Computed values

unsupported (001) nanosheet comprising 6 cationic layers of orthorhombic Pca21-HfO<sub>2</sub>, polar axis c, 1×2 cell, with 2 × (OH⁻ added on the positive face and H⁺ added on the negative face), doped with 1 Y for Hf and 1 interstitial H per 52 Å² cell, dopants in the outermost cation layer at the polarization's positive face by r²SCAN on r²SCAN+rVV10 geometries (remark: not checked against measurements) => solution energy (taking up bixbyite Y2O3 and H2O and giving off monoclinic HfO2) -1.277 eV per Y